Calculations on the band of the bend of OH bonded to Si (mixed with the Si-O stretch of OH bonded to Si; one mode per cell) at the reacting site after the step O-HfCl3* + H2Se → O-HfCl2(SeH)* + HCl (earlier: HfCl4 binds at O-H and loses Cl as HCl) on α-cristobalite SiO2(101) with 4.9 single silanols per nm² (1.6 nm² cell) with r²SCAN+rVV10 (remark: the product may have lower forms) yield a relative contribution of the named vibration to the band of 62 %.